Calculated properties

Zr4CON2 (space group P2/m)
functional: r2SCAN
4d-projected electron count per Zr site in the occupied bands: 2.6
barycentre of the filled part of the Zr 4d band referenced to the Fermi energy: -4.12 eV
2p-projected electron count per C site in the occupied bands: 3.3
barycentre of the filled part of the C 2p band referenced to the Fermi energy: -3.82 eV
2p-projected electron count per O site in the occupied bands: 5.0
barycentre of the filled part of the O 2p band referenced to the Fermi energy: -6.90 eV

AlPdRuSc (space group P4mm, no. 99)
functional: r2SCAN
σ_abs/V for a small spherical nanoparticle in water at λ = 400–700 nm: 17 μm²/μm³
σ_abs/V for a small spherical nanoparticle in water at λ = 700–1350 nm: 4.9 μm²/μm³

N₂O₃Zr₃ (space group Cmc2₁, no. 36)
functional: r2SCAN
stiffness matrix element C44: 88.0 GPa
stiffness matrix element C55: 88.1 GPa
stiffness matrix element C66: 32.7 GPa

Br₇Na₃Nb (space group Cm, no. 8)
functional: r²SCAN+rVV10
conduction-band density-of-states effective mass: 5.4 m0
N_c at room temperature: 3.1e+20 cm⁻³
gap to the next-higher conduction band in the same spin channel: 0.04 eV
m_h: 5.8 m0
effective hole mass for density of states calculations: 4.5 m0
effective density of states in the valence band at room temperature: 2.4e+20 cm⁻³

ClF₄Rb₅ (space group C2/m, no. 12)
functional: r²SCAN+rVV10
4p-projected electron count per Rb site in the occupied bands: 6.0
occupied Rb 4p band center relative to the valence band maximum: -8.07 eV
3p-projected electron count per Cl site in the occupied bands: 5.8
occupied Cl 3p band center relative to the valence band maximum: -0.40 eV
2p-projected electron count per F site in the occupied bands: 5.8
occupied F 2p band center relative to the valence band maximum: -0.94 eV

Li₂O₄Rb₂Th (space group C2/m, no. 12)
functional: r2SCAN
CBM effective mass: 0.50 m0

Br₄CuMg (space group C2/m, no. 12)
functional: r²SCAN+rVV10
heat of formation: -1.03 eV/atom

Rb2HfIBr5 (space group I4mm)
functional: r²SCAN shifted to the HSE06 gap+SOC
n_∞: 1.91
ε_∞: 3.64
index of refraction at 589 nm: 1.98
double refraction at long wavelengths: 0.026
birefringence at 589 nm: 0.036
Abbe number V_d: 17

Hf₂Zr₃ (space group C2/c, no. 15)
functional: r2SCAN
resistivity × MFP, worst axis: 20.4 ×10⁻¹⁶ Ω m²

ZrOs2 (space group P63/mmc)
functional: r2SCAN
σ_abs/V for a small spherical nanoparticle in water at λ = 400–700 nm: 10 μm²/μm³
σ_abs/V for a small spherical nanoparticle in water at λ = 700–1350 nm: 3.2 μm²/μm³

Ga₅La₃NbO₁₄ (space group C2, no. 5)
functional: HSE06
calculated minimum vertical gap between the valence and conduction bands: 2.23 eV

IrTa₈Ti₂ (space group C2/m, no. 12)
functional: r2SCAN
3d-projected electron count per Ti site in the occupied bands: 2.9
barycentre of the filled part of the Ti 3d band referenced to the Fermi energy: -1.28 eV
5d-projected electron count per Ta site in the occupied bands: 4.1
barycentre of the filled part of the Ta 5d band referenced to the Fermi energy: -1.91 eV
5d-projected electron count per Ir site in the occupied bands: 7.8
barycentre of the filled part of the Ir 5d band referenced to the Fermi energy: -3.76 eV